DFT results

| compound | case | method | remark | result |
|---|---|---|---|---|
| the gas-phase reaction NbO(NMe2)3 → Nb(O)H(NMe2)2 + MeN=CH2 | - | PBE0-D3(BJ) | not checked against measurements; the saddle lies below the separated products | activation enthalpy at 298 K (one step) 193.4 kJ/mol; activation entropy at 298 K and 1 bar (one step) 1 J/(mol K) |
| gas-phase abstraction Ru(EtCp)2 + CH3 → Ru(cyclo[C(CHCH3)CHCHCHCH])(EtCp) + CH4 | - | ωB97M-V//ωB97X-D3(BJ) | this method missed its lab check on activation energies | activation enthalpy at 298 K (from separated reactants, doublet path) 40.7 kJ/mol |
| gas-phase reaction BH2(NHMe) → BH3 + HN=CH2 | - | CCSD(T)//PBE0-D3(BJ) | not checked against measurements; the saddle lies below the separated products | activation enthalpy at 298 K (one step) 239.1 kJ/mol |
| the gas-phase reaction Ge(hfac)2 + H2O → Ge(OH)(hfac) + Hhfac | hfac: hexafluoroacetylacetonato | ωB97M-V//PBE0-D3(BJ) | not checked against measurements; the saddle lies below the separated products; the reactants first form a complex; the barrier from the reactants' complex may be much higher | activation enthalpy at 298 K (one step, from separated reactants) -3.2 kJ/mol; Gibbs energy of activation at 298 K and 1 bar (one step, from separated reactants) 44 kJ/mol; Gibbs energy of activation at 500 K and 1 bar (one step, from separated reactants) 76 kJ/mol; Gibbs energy of activation at 700 K and 1 bar (one step, from separated reactants) 109 kJ/mol |